With LDA, we obtain for RbNa2P [Pmmn] (remark: doubtful: it includes the strain energy of another functional's geometry) a formation energy of -0.32 eV/atom.